Calculated properties

Task: estimate the HSEsol result for CaAl2Si2-type BaMg2As2 (P-3m1).
Answer: net magnetic moment 0.00 μB per atom

Q: What does r2SCANh give for LiCaN (No. 216)?
A: The net magnetic moment is 0.00 μB per atom.

Q: What does HSE06 hybrid DFT give for NaSr₂GdTe₄ (No. 139)?
A: The net magnetic moment is 0.00 μB per atom.

Task: estimate the r2SCAN meta-GGA result for Ca₂ZrSi₆ (No. 164).
Answer: net magnetic moment 0.00 μB per atom

Q: What does r2SCAN meta-GGA give for ScSbO₄ (No. 119)?
A: The net magnetic moment is 0.00 μB per atom.

Q: What does r2SCAN meta-GGA give for La2AgAl3 (P6/mmm)?
A: The net magnetic moment is 0.07 μB per atom.

Q: What does r2SCAN meta-GGA give for Ga₂S₃ (No. 12)?
A: The net magnetic moment is 0.00 μB per atom.

Q: What does r2SCAN+rVV10 give for TlAuThTe₃ (No. 63)?
A: The net magnetic moment is 0.00 μB per atom.